CaTa3O6 (Immm, #71) / r²SCANh / net magnetization: 0.00 μB/atom
Cr2GeTe3 (P2_1/m, #11) / r²SCAN+rVV10 (remark: the magnetic order is undecided) / net magnetization: 1.05 μB/atom
MgMn4Ge3 (P4/nmm) / r²SCAN / net magnetization: 0.00 μB/atom
CuMgGe3N5 (C2) / r²SCAN / net magnetization: 0.00 μB/atom
VPd5Se (P4/mmm, #123) / r²SCAN / net magnetization: 0.00 μB/atom
LiNb2VRh4Sb3Te (P-42m, #111) / r²SCAN / net magnetization: 0.08 μB/atom
Cd4Ta2O9 (P-3c1, #165) / r²SCAN / net magnetization: 0.00 μB/atom
Ga2N (P21) / r²SCAN / net magnetization: 0.00 μB/atom
Mn2SiO6 (Pbcn, #60) / HSE06 / net magnetization: 0.00 μB/atom
Li7Mn4Te8 (P3m1, #156) / r²SCAN (remark: the magnetic order is undecided) / net magnetization: 1.00 μB/atom
Fe3GaRh2O9 (R-3c, #167) / r²SCAN+U (remark: the magnetic order is undecided) / net magnetization: 0.33 μB/atom
Pt2ThO4 (I4_1/a, #88) / r²SCAN / net magnetization: 0.00 μB/atom
CuMgV2O6 (C2, #5) / r²SCAN+U (remark: the magnetic order is undecided) / net magnetization: 0.10 μB/atom
Mg2Ga2O3 (Pm) / r²SCAN / net magnetization: 0.00 μB/atom
NaMgCd6 (P-6m2, #187) / r²SCAN / net magnetization: 0.00 μB/atom
CoSnSi2 (P2_1/c, #14) / r²SCAN / net magnetization: 0.00 μB/atom